Calculated properties

Crystal, Symmetry, Case, Theory, Remark, Result
BaO2Se2SrZn2, P3m1, -, r2SCAN, signs depend on the cell's orientation, electronic EO coefficient r33^el -1.24 pm/V; electronic EO coefficient r22^el 0.28 pm/V; electronic EO coefficient r13^el 0.03 pm/V; electronic EO coefficient r51^el 0.04 pm/V
Ni9O10, P-1, at 300 K, r2SCAN+U, -, a-axis lattice thermal conductivity 13 W m⁻¹ K⁻¹; b-axis lattice thermal conductivity 13 W m⁻¹ K⁻¹; κL along c 11 W m⁻¹ K⁻¹
SrC2O4·H2O, P-1, electron carriers, HSE06 + spin-orbit coupling, -, "S (900 K, doping 1e+18 cm⁻³) -769 μV K⁻¹; S (900 K, doping 1e+19 cm⁻³) -570 μV K⁻¹; S (900 K, doping 1e+20 cm⁻³) -372 μV K⁻¹; S (900 K, doping 1e+21 cm⁻³) -170 μV K⁻¹"
Mn2Na2O3, P43212, -, r2SCAN+U and HSE06, signs depend on the cell's orientation, d14 coefficient 0.4 pC/N
CsRbS3V, C2/m, -, r2SCAN+rVV10, -, averaged Cs self-IFC 29 N/m; averaged Rb self-IFC 31 N/m; averaged V self-IFC 364 N/m; averaged S self-IFC 126 N/m
HgMg3Se4, P-43m, at 300 kelvin, r2SCAN+rVV10, -, frequency at 50% cumulative lattice thermal conductivity 60 cm^-1; frequency at 90% cumulative lattice thermal conductivity 98 cm^-1
SeTeZn2, P-4m2, -, r2SCAN+rVV10 and r2SCAN, signs depend on the cell's orientation, d15 coefficient -0.5 pC/N; d31 coefficient -0.4 pC/N
AgZnNiF6, C2/c, -, r2SCAN+U, -, "dν/dP of the highest-wavenumber mode 6.9 cm-1/GPa; mode Grüneisen parameter of the highest-frequency phonon 1.07; lowest mode Grüneisen parameter γi, excluding modes below 50 cm-1 -1.0; volumetric elastic modulus 74 GPa"
CrFeO6Te, P42nm, -, r2SCAN+U and HSE06, -, "maximum thickness-shear electromechanical coupling coefficient k² 0.5 %; maximum effective transverse piezoelectric coefficient e31,f 0.34 C m⁻²; largest energy harvesting figure of merit e31,f²/ε 1.0 GPa"
C4H5ON2I, P-1, electron carriers, r2SCAN + spin-orbit coupling, -, "S (600 K, doping 1e+18 cm⁻³) -730 μV K⁻¹; S (600 K, doping 1e+19 cm⁻³) -532 μV K⁻¹; S (600 K, doping 1e+20 cm⁻³) -334 μV K⁻¹; S (600 K, doping 1e+21 cm⁻³) -138 μV K⁻¹"
La2MgO6V, P21/c, -, r2SCAN+U, -, average vibrational frequency of the lanthanum atoms 126 cm^-1; average vibrational frequency of the magnesium atoms 357 cm^-1; average vibrational frequency of the vanadium atoms 322 cm^-1; average vibrational frequency of the oxygen atoms 396 cm^-1
FeAsO4 (iron(III) arsenate), Imma, -, r2SCAN+U, -, "rms displacement of Fe along the a axis at 298 K 0.077 Å; RMS atomic displacement (Fe, b axis, 298 K) 0.068 Å; u_rms of Fe along c at 298 K 0.075 Å; rms displacement of As along the a axis at 298 K 0.075 Å; RMS atomic displacement (As, b axis, 298 K) 0.063 Å; u_rms of As along c at 298 K 0.067 Å"
La2W2O9, P-1, "O 1s core level, reference: IrO2, in space group 136", r2SCAN, -, core-level binding energy referenced to the VBM 528.07 eV; shift in binding energy -1.93 eV; initial-state core-level shift -3.26 eV; relaxation contribution to the binding energy shift 1.33 eV
CuBSeS, I212121, -, r2SCAN, -, max. EO coefficient rij 1.05 pm/V; maximum electro-optic figure of merit n³r 25.8 pm/V; maximum electro-optic figure of merit n³r/ε (ε along the field) 2.76 pm/V
CoNiSi4, P4/mmm, at 600 kelvin, r2SCAN, "metallic, and in good metals electrons carry most of the heat; by r2SCAN, their part is 120 W/(m K) at 300 K; the lattice part leaves out scattering by electrons, so may be too high", a-axis lattice thermal conductivity 18 W m⁻¹ K⁻¹; b-axis lattice thermal conductivity 18 W m⁻¹ K⁻¹; κL along c 17 W m⁻¹ K⁻¹
BBaFO3Zn, P-6, -, r2SCAN, -, ε(0) 10